First-principles data

compound; case; method; remark; result
Si40O70 model of amorphous SiOₓ with x = 1.75; reaction Si-O + H2 → Si-H + H-O of one molecule with one Si-O bond, site-averaged over 3 representative bonds; rev-vdW-DF2 on r2SCAN+rVV10 geometries; "barely checked against measurements; the glass is a bond-switching model; probably about 0.2 eV too low, to judge by coupled cluster on molecules"; "transition-state energy (relative to the free gas and the empty glass) 2.69 eV; activation barrier (from the molecule's lowest state beside the bond) 2.60 eV"
amorphous HfSiO4; reaction Si-O + H2S → Si-SH + H-O of one molecule with one Si-O bond, at one 1.61 Å bond picked for a low transition state and for a low product, with the attacked Si bonded to 4 O, and the leaving O to 1 Si and 1 Hf at an angle of 137° to the bond; rev-vdW-DF2 on r2SCAN+rVV10 geometries; "barely checked against measurements; a learned potential made the glass; other bonds change too; probably about 0.2 eV too low, to judge by coupled cluster on molecules; the search is unsure in glasses with a metal; the highest of 2 saddles; the attacked bond doesn't fully break; a higher saddle may lie on the way"; transition-state energy (relative to the free gas and the empty glass) 0.09 eV
amorphous SrTiO3; reaction Sr-O + H2 → Sr-H + H-O of one molecule with one Sr-O bond, at one 2.59 Å bond picked as typical, with the attacked Sr bonded to 7 O, and the leaving O to 1 Ti and 3 Sr at angles of 89°, 97° and 110° to the bond; rev-vdW-DF2 on r2SCAN+rVV10 geometries; "barely checked against measurements; a learned potential made the glass; other bonds change too; probably about 0.2 eV too low, to judge by coupled cluster on molecules; the search is unsure in glasses with a metal; reducing the cations instead may be far more favourable; the attacked bond doesn't fully break"; "transition-state energy (relative to the free gas and the empty glass) 1.42 eV; activation barrier (from the molecule's lowest state beside the bond) 0.86 eV"
amorphous Al3O3N; reaction Al-N + NH3 → Al-NH2 + H-N of one molecule with one Al-N bond, at one 1.91 Å bond picked as typical, with the attacked Al bonded to 1 O and 3 N, and the leaving N to 4 Al at angles of 87°, 113° and 114° to the bond; r2SCAN on r2SCAN+rVV10 geometries; "barely checked against measurements; a learned potential made the glass; other bonds change too; probably about 0.2 eV too low, to judge by coupled cluster on molecules; the search is unsure in glasses with a metal; the attacked bond doesn't fully break"; transition-state energy (relative to the free gas and the empty glass) 3.66 eV